Calculations on Cs2TcCl5F (I4mm, #107) with r2SCAN+rVV10 yield a conduction-band density-of-states effective mass of 15 m_0, a 300 K effective density of conduction-band states NC of 1.5e+21 cm⁻³, an energy separation to the next conduction band of the same spin of 0.09 eV, a hole eff. mass of 6.1 m_0, a valence band DOS mass of 6.1 m_0 and an effective density of states in the valence band at 300 K of 3.8e+20 cm⁻³.

With r2SCAN, we obtain for NdOsH5 (Cmcm, #63) a conduction-band density-of-states effective mass of 3.1 m_0, a 300 K effective density of conduction-band states NC of 1.4e+20 cm⁻³, an energy separation to the next conduction band of 0.58 eV, a hole eff. mass of 1.4 m_0, a valence band DOS mass of 5.0 m_0 and an effective density of states in the valence band at 300 K of 2.8e+20 cm⁻³.

With r2SCAN, we obtain for Cs2Li14Pb3O14 (Immm, #71) a conduction-band density-of-states effective mass of 0.61 m_0, a 300 K effective density of conduction-band states NC of 1.2e+19 cm⁻³, an energy separation to the next conduction band of 0.96 eV, a hole eff. mass of 3.9 m_0, a valence band DOS mass of 6.6 m_0 and an effective density of states in the valence band at 300 K of 4.3e+20 cm⁻³.

With r2SCAN, we obtain for Na4Pa3UN8 (R-3m, #166) a conduction-band density-of-states effective mass of 14 m_0, a 300 K effective density of conduction-band states NC of 1.3e+21 cm⁻³, an energy separation to the next conduction band of the same spin of 0.00 eV, a valence band DOS mass of 19 m_0, an effective density of states in the valence band at 300 K of 2e+21 cm⁻³ and an E(VB) − E(VB−1) in the spin channel of the valence-band maximum of 1.07 eV.